- adsorbed N2H4 on Me-amd-precovered (3.1 nm⁻²) Ru(0001), 1.59 nm² cell, Me-amd: N,N'-dimethylacetamidinate: rev-vdW-DF2 shortest N–Ru bond length between adsorbate and surface 2.16 Å, length of the longest N-H bond within the adsorbed species 1.04 Å, N–N bond distance in the adsorbate 1.47 Å